Calculated properties

r2SCAN+rVV10 predicts that Ac2BaGeSe2 (space group Pmma, No. 51) has a bulk modulus of 52 GPa.
r2SCAN+U+rVV10 predicts that VLiF6 (space group P21, No. 4) has a barrier to sliding of 1.08 meV/Å² and a barrier to sliding, at the harder gap if there are two of 1.08 meV/Å².
r²SCAN gives RuTi5Sb2 (space group I4/mcm, No. 140) a formation energy of -0.51 eV per atom.
r2SCAN+rVV10 gives Ag2HgSnSe4 (space group Pmn21) a shear modulus of 11 GPa and a Young's modulus of 30 GPa.
r²SCAN predicts that CuPdZr4Ge4P2S2 (space group P-4m2, No. 115) has a density of 6.63 g/cm³, an energy above competing phases of 128 meV/atom, a cohesive energy of 5.15 eV/atom and a states at Fermi level of 0.35 per eV per atom.
r2SCANh predicts that RhPrTe (space group F-43m, No. 216) (remark: 4f levels left out) has a calculated band gap of 1.33 eV.
GGA-PBEsol predicts that Ga2In2Ti7B8 (space group Pmn21, No. 31) has a bulk modulus of 163 GPa.
the study of a defect (r2SCAN, against HSE06's band edges) predicts that a Be dopant on an Al site in Al2GaInN4 (space group I-4, No. 82) has a dopant's formation energy in mid-gap of 1.59 eV.